Compound & System & Functional & Remark & Fermi level position above the Si0.25Ge0.75 VBM where the stable charge state changes between +1 and 0 [eV] \\
\hline
interstitial H near the interface of SiO2 on relaxed Si0.25Ge0.75(001) & Si0.25Ge0.75, 0.4 Å from interface 1, bonding to Si: 2 at charge +1, 1 at charge -1 & r2SCAN meta-GGA & one site in one model; one charge is only metastable; the same calculation in HSE06 missed its lab check & 0.51 \\